DFT results

formula	symmetry	case	method	dimensionless figure of merit at 900 K, optimised over electron concentration, with the phonon thermal conductivity scaled from 300 K
BeSnAsP	Cc	-	derived from AMSET without the carriers' screening of phonons (r2SCAN's bands fitted to HSE06's, with spin-orbit coupling), and from the phonons' Boltzmann equation (r2SCAN)	0.36
Bi₂SnMg₄Ca	P6₃/mmc, #194	-	derived from AMSET without the carriers' screening of phonons (r2SCAN's bands fitted to HSE06's, with spin-orbit coupling), and from the phonons' Boltzmann equation (r2SCAN)	1.20
delafossite CuInO2	R-3m	-	derived from AMSET without the carriers' screening of phonons (r2SCAN's bands fitted to HSE06's, with spin-orbit coupling), and from the phonons' Boltzmann equation (r2SCAN)	0.050
WCaRa₂O₆	Fm-3m, #225	temperature: 300	derived from AMSET without the carriers' screening of phonons (r2SCAN's bands fitted to HSE06's, with spin-orbit coupling), and from the phonons' Boltzmann equation (r2SCAN+U)	0.32